Calculated properties

Hf3TiCu2 (Amm2) was studied in DFT (r2SCAN), where its formation energy per atom equals -0.13 eV/atom.
monoclinic Nb₂BiS₆ (C2/m, no. 12) (under biaxial strain of -1.5% in the (001) plane) was studied in r2SCAN-L, where its DOS near E_F (about ±0.2 eV) equals 0.164 states/eV per atom.
Within PET-OMat-S (machine-learned potential), hexagonal Co₆TiSi₄ (P-6m2, no. 187) is found to have a V/N of 11.7 Å³/atom.
monoclinic Na₆CdSn₂ (C2/m, no. 12) (under biaxial strain of -2% in the (100) plane) was studied in DFT (r2SCAN), where its DOS near E_F (about ±0.2 eV) equals 0.100 states/eV per atom, its total energy per atom referenced to zero strain equals 3.628 meV/atom and its mean in-plane stress (negative in compression) equals -0.875 GPa.
beta-Ge3N4 (P63/m) was studied in DFT (PBEsol), where its V/N equals 12.6 Å³/atom.
Pb4SnS2Se3 (R-3m) (+2% biaxial strain in the (0001) plane) was studied in CHGNet 0.3.0 (machine-learned potential), where its total energy per atom referenced to zero strain equals 1.492 meV/atom and its mean in-plane stress (negative in compression) equals 0.412 GPa.
Within optPBE-vdW, orthorhombic Ga₆AlN₃Sb₄ (Imm2, no. 44) (remark: doubtful: it includes the strain energy of another functional's geometry) is found to have a formation energy per atom of 0.11 eV/atom.
trigonal NbSiC₂ (P3m1, no. 156) was studied in DFT (r2SCAN), where its DOS near E_F (about ±0.4 eV) equals 0.315 states/eV per atom.
tetragonal Sc₂AgGa₂ (P4/mbm, no. 127) was studied in SCAN, where its DOS near E_F (about ±0.2 eV) equals 0.595 states/eV per atom.
monoclinic Co₃PtGe₄ (C2/m, no. 12) (in the unit cell of Co₃NiGe₄) was studied in DFT (PBEsol), where its bulk modulus B_0 equals 221 GPa.
Within DFT (PBEsol), ThZrTiO6 (Cm) (+0.8% uniaxial strain along [100]) is found to have a V/N of 13.6 Å³/atom.
Within DFT (r2SCAN), trigonal CaYPd₂Sn₂ (P-3m1, no. 164) is found to have a mass per unit volume of 7.015 g/cm^3, an average nearest-neighbor distance of 2.887 Å, a unit-cell parameter a of 4.706 Å, a lattice parameter c of 7.149 Å and an average distance from the Pd site to its 3 nearest neighbors of 2.721 Å.
Within DFT (r2SCAN), HfTi3CN2 (P1) is found to have a computed energy gap of 0.00 eV.
orthorhombic bismuth triselenide (strained +0.75% in shear between [010] and [001]) was studied in GFN1-xTB (tight binding) (remark: doubtful: it relaxed to a cell whose proportions differ from the given one's by over 8%), where its total energy per atom referenced to zero strain equals 0.195 meV/atom and its shear component of the stress tensor equals 0.331 GPa.
monoclinic Pb₅SnS₅Se (Pm, no. 6) (uniaxial [100] strain of +2%) was studied in hybrid DFT (HSE06), where its unit-cell parameter a equals 7.506 Å, its unit cell dimension b equals 4.214 Å, its lattice parameter c equals 10.32 Å, its mass per unit volume equals 7.089 g/cm^3, its average nearest-neighbor distance equals 2.828 Å and its d_min(Se–first shell) equals 2.942 Å.
Within r2SCAN+D3(BJ), orthorhombic C₂N₂S (Pbca, no. 61) is found to have a m_e* of 1.61 m_e.